DFT results

In1 N4 Sc3 (C2/m), at 4.5 gigapascals
functional: DFT-PBE
remark: without LO-TO splitting
highest Γ-point phonon frequency: 613 1/cm

B1 Ga1 P2 (P-4m2)
functional: PW91
effective mass of electrons: 0.26 m₀

Ga2AlAs3 (Cc)
functional: PET-OMat-S (machine-learned potential)
G_VRH: 39.38 GPa
Young's modulus E in the Hill approximation: 97.45 GPa
maximum phonon frequency at Γ (simulation cell): 340.7 1/cm
configurational energy (Imm2 ordering taken as zero): 0.047 meV/atom

Mo3 S8 W1 (P-6m2)
functional: GW (G0W0 from PBE)
remark: doubtful: the k-points may have missed a band edge, or a crossing of bands
computed VBM–CBM gap: 1.28 eV

Lu4ScGaAl2O12 (R3), +2.4% uniaxial strain along [1-100]
functional: DFT-PBEsol
strain energy: 4.472 meV/atom
σ (uniaxial, tension positive): 5.190 GPa

B1 In3 Mn5 (P63/mcm)
functional: DFT-PBE
formation energy: 0.19 eV per atom

cubic CsPbBr3 (Pm-3m)
functional: DFT (LDA)
effective mass of electrons: 0.16 m₀

F3 In1 (Pm-3m), -3% (110) biaxial strain
functional: DFT (LDA)
strain energy: 16.18 meV/atom
mean in-plane normal stress in the tension-positive convention: -5.192 GPa